## homogeneous gas-phase protolytic reaction between MoOCl3 and N2H4 producing MoO(NH2NH)Cl2 and HCl
PW6B95-D3(BJ)//ωB97X-D3(BJ) results
remark: the same calculation in ωB97M-V missed its lab check on transition metals' reaction enthalpies
reaction enthalpy at 298 K: -26.0 kJ/mol

## single boron adatom on bare TiN(111) ending in Ti
RPBE results
remark: not checked against measurements; the program warned about an electronic state; the slab's magnetism may be an artefact
adsorption energy from the free atom (negative if bound): -5.235 eV

## 4H-SiC in No. 186, Ru interstitial (Ru_i), net spin 1 μB at charge +1 and 0 μB at charge 0, in a metastable form at charge +1
HISS results
remark: one charge is never the lowest (negative U); such values missed their lab check
vertical emission energy if radiative (electron capture at charge +1): 1.29 eV
vertical photoionization energy (electron release from charge 0): 2.27 eV
vertical emission energy if radiative (hole capture at charge 0): 1.41 eV
vertical photoionization energy (hole release from charge +1): 2.39 eV

## bare monoclinic HfO2(001), surface O atom (bonded to 2 Hf, and to C of the adsorbate; level with the adsorbate-free surface's top heavy atom) beside intact adsorbed C2H4, coverage 0.95 per nm²
r2SCAN+rVV10 results
remark: the surface is metastable, as it has a lower form; a bond of the surface opens
shortest bond length O-Hf: 2.07 Å
longest bond length O-Hf: 2.21 Å
bond length O-C (to the adsorbate): 1.46 Å

## splitting of surface-bound Ni(CH2CHCH2)2 into surface-bound Ni(CH2CHCH2)(CH2CHCH) and H on the Al/Ni-terminated (110) face of NiAl already carrying 12.8 adsorbed aluminum atoms per square nanometer, 0.94 nm² cell
rev-vdW-DF2 results
remark: the surface itself rearranges
C-H distance in the transition state (breaking bond): 1.45 Å
magnitude of the transition state's imaginary frequency (rigid slab): 987 cm-1
net Bader charge on the adsorbate in the transition state: -3.41 e
zero-point correction to the forward barrier: -0.22 eV

## clean (110) face of AlAs, reaction Mg (adatom) + Al (top layer) → Mg (top layer) + Al (adatom) (an adatom's exchange into the top layer), 1.36 nm² cell
r2SCAN+rVV10 results
lower bound on the transition state's imaginary frequency: 66 cm-1

## gas-phase reaction IrI3 → IrI2 + I
a collision-limit estimate on CCSD(T)//PBE0-D3(BJ) with Lindemann falloff results
remark: not checked against measurements; the program warned about an electronic state; a ground state's spin is unsure; spin-orbit coupling is treated only roughly
log10 of an upper bound on the rate constant in s⁻¹ (300 °C, in 100 Pa of N2): -2.7

## ScAl7N8 in Cm, Ag on Al's site, an ordered alloy, on the 2a site with 4 N neighbours at a mean 1.91 Å, with the pure elements as reservoirs
r2SCAN with HSE06 band edges results
remark: not checked against measurements
formation energy with Fermi level in mid gap: 6.69 eV
most stable charge with Fermi level in mid gap: -2 e

## B on Si's site with added H near the interface of pseudomorphic Si0.75Ge0.25 on Si(001), 3.4 Å into the Si from interface 1
HSE06 results
remark: one site in one model; the passivant doesn't stay bonded at the defect; not checked against measurements
binding energy (positive if bound) relative to a free H atom (charge -1 before and after): 0.33 eV

## monoclinic (P21/c) Hf0.25Zr0.75O2 with Si on 3.12% of the cation sites, stress-free, one quasi-random Zr24Hf7SiO64 cell
HSE06 on r2SCAN+rVV10 geometries results
remark: not checked against measurements
energy relative to the polar Pca21 phase: -66.5 meV per formula unit

## Ag at the symmetric Σ9 (221)[1-10] tilt GB in Rh (fcc), substituting for Rh, 2.31 solute atoms per nm²
PBEsol + Landauer transport results
remark: the same calculation in r2SCAN missed its lab check on pure metals' clean boundaries; may not be converged
specific resistance added to the clean boundary's: 0.048 fΩ m²
specific resistance: 0.455 fΩ m²
mean electron reflection probability: 50.5 %
Landauer conductance per area: 1.110 ×10¹⁵ S/m²

## polar Pca2_1 Hf0.5Zr0.5O2(001) slab between the N faces of two HfN(111) electrodes shorted together, 8 cation planes thick, ordered alloy, rock-salt HfN strained to fit the film, abrupt single-domain model, polarization counted from cubic fluorite
r2SCAN+rVV10 results
remark: not checked against measurements; the electrode is strained by up to 5.3%; an electrode reconstructed; sensitive to spin
out-of-plane electric field in the film (negative if it opposes the polarization): -4.2 MV/cm

## adsorbate-free MgO(100), ligand transfer O* + POCl3 → O-POCl2* + Cl*, which hands Cl to a top Mg atom (originally bonded to 5 O), 1.41 nm² cell
r2SCAN+rVV10 results
remark: a surface atom is also pulled from its site
zero-point correction to the adsorption energy before reaction: 0.02 eV

## HfSiO4 in No. 141, interstitial Zn (Zn_i) diffusion, path: the lowest for long-range travel along one line, charge 0
r2SCAN results
remark: a rival form or path lies close; not checked against measurements
migration barrier at a hydrostatic volume change of -1.5%: 0.453 eV
migration barrier at a hydrostatic volume change of +1.5%: 0.518 eV
migration barrier at -2% biaxial strain in the (001) plane: 0.686 eV
migration barrier at +2% biaxial strain in the (001) plane: 0.219 eV
migration barrier at -1% strain under uniaxial stress along [100] in the most favourable orientation: 0.556 eV
migration barrier at +1% strain under uniaxial stress along [100] in the most favourable orientation: 0.449 eV

## InGaZnO4 (amorphous, low density, 4.75 g/cm³), Ga atom (neighbours O at 1.83, 1.83 and 1.85 Å; H at 1.62 Å; nearest metal Ga at 2.97 Å; 1.62 Å from the defect) at an O vacancy holding two H (charge 0; as two H on metals; the missing O was bonded to 1 In and 3 Zn; nearest metals Zn at 1.8 Å, In at 1.9 Å, Zn at 2.0 Å, Zn at 3.2 Å and Zn at 3.2 Å)
r2SCAN results
remark: such values missed their lab check; a learned potential made the glass; includes a lasting rearrangement of the glass; the sign means little, as η is near 1
quadrupole coupling C_Q of ⁷¹Ga: 5.2 MHz
field-gradient asymmetry η: 0.99

## Pt(CH2CHCH2)2(ads) → Pt(CH2CHCH2)(CH2CHCH)(ads) + H(ads) on Si-terminated PtSi(011), axes b < a < c, at an Pt precoverage of 17.7 nm⁻², 1.58 nm² cell
rev-vdW-DF2 results
remark: this method missed its lab check on clean surfaces' barriers; DFT didn't follow the whole path
energy of the transition state relative to the gas-phase reactant: -2.04 eV

## the gas-phase protolysis Ti(CH3O)Cl3 + CH3OH → Ti(CH3O)2Cl2 + HCl
PW6B95-D3(BJ)//ωB97X-D3(BJ) results
remark: the same calculation in ωB97M-V missed its lab check on transition metals' reaction enthalpies
reaction enthalpy at 298 K: 2.4 kJ/mol

## Ta at the coincidence interface of Cu(111) with two sheets of graphene, one solute atom per 0.66 nm², matched at 12:13 surface cells, rotated by 16.1°, graphene strained by -1.5% and -1.5%
r2SCAN+rVV10 results
remark: the same calculation in r2SCAN missed its lab check; an idealized interface, with no sites tried inside the graphene
Rice-Wang change in the work of separation per solute atom (negative if embrittling) (solute on the graphene fracture surface): 5.54 eV
change in the work of separation per area (solute on the graphene fracture surface): 1.35 J/m²

## a-InGaZnO (In:Ga:Zn = 1:4:1), H atom (neighbours Ga at 1.62 Å (which has 3 O), Ga at 1.88 Å (4 O); nearest O at 2.54 and 2.65 Å) at an O vacancy holding one H (charge 0; as H on metal; the missing O was bonded to 3 Ga and 1 Zn; nearest metals Ga at 1.7 Å, Ga at 1.9 Å, Ga at 2.5 Å, Zn at 2.7 Å and Ga at 3.6 Å)
HSE06 on r2SCAN geometries results
remark: not checked against measurements; a learned potential made the glass; it may ionize in a larger cell; this form is never the stable one in HSE06
isotropic ¹H hyperfine coupling: 8.5 MHz
principal ¹H hyperfine value (smallest in size): 7.3 MHz
principal ¹H hyperfine value (middle in size): 7.4 MHz
principal ¹H hyperfine value (largest in size): 10.6 MHz

## Ruddlesden-Popper Sr4Ti3O10 with 2 Ba for Sr in 2 formula units, lowest arrangement found, stress-free, space group Cm, the ideal Ruddlesden-Popper cell's axes a ≤ b
r2SCAN+rVV10 results
remark: not checked against measurements; functionals disagree on whether it's polar; the cell is polar, so this may be a frozen ferroelectric's response; includes local shifts around the defects
ionic polarization from formal charges: 2.4 μC/cm²

## one Cl atom on free-standing graphene with a divacancy whose 4 rim atoms are replaced by N and O in turn
transition-state theory on rev-vdW-DF2 on r2SCAN+rVV10 geometries results
remark: not checked against measurements; bonds of the sheet break open; the atom probably desorbs more easily than it passes; rough, by a factor of ten or more; no tunnelling
log10 of the rate of crossing the barrier through the sheet in s⁻¹ (from where it lands, 25 °C): -31.2
log10 of the rate of crossing the barrier through the sheet in s⁻¹ (from where it lands, 400 °C): -7.0

## bilayer of MoSiGeN4 (N-Ge-N-Mo-N-Si-N from the bottom) on MoSi2N4 midway between AbBcBbA BcCaCcB and AbBcBbA CaAbAaC stacking, sites lettered from the bottom, anions in capitals, strained to a common lattice
HSE06-D3(BJ) on r2SCAN+rVV10 geometries results
remark: not checked against measurements; sensitive to the layer spacing, which this method didn't relax
energy relative to AbBcBbA BcCaCcB stacking: 22.58 meV per unit cell

## one Co atom on free-standing pristine monolayer 1T-TiS2
rev-vdW-DF2 on r2SCAN+rVV10 geometries results
remark: not checked against measurements
barrier to pass through the sheet from its deepest site: 1.87 eV

## Si diffusion along the Σ11 (332)[1-10] symmetric tilt grain boundary in bcc Mo
PBEsol results
remark: the same calculation in r2SCAN missed its lab check
migration barrier of the pair of substitutional Si and a vacancy on Mo sites (along [1-10]): 1.99 eV
migration barrier of the pair of substitutional Si and a vacancy on Mo sites (along [11-3]): 1.74 eV
migration barrier of the Si interstitial or interstitialcy (along [1-10]): 2.36 eV
migration barrier of the Si interstitial or interstitialcy (along [11-3]): 1.88 eV